Calculated properties

Crystal, System, Functional, ⁷⁵As NQCC [MHz], Electric field gradient asymmetry parameter, Spin density integrated over the atom's Voronoi cell [electrons], N_s↑ − N_s↓ in the atom's PAW sphere [electrons], Site-projected net spin of p character (PAW sphere) [electrons], d-orbital spin population in the atom's PAW sphere [electrons]
zinc-blende gallium monoarsenide, "carbon at an interstitial site (C_i), charge 0, spin 1, about Cs symmetry, nucleus: As with 4 Ga at 2.42 to 2.46 Å, 4.92 Å from the atom with the most spin, mean of 2 alike", HSE, 16.0, 0.66, 0.033, 0.003, 0.014, 0.001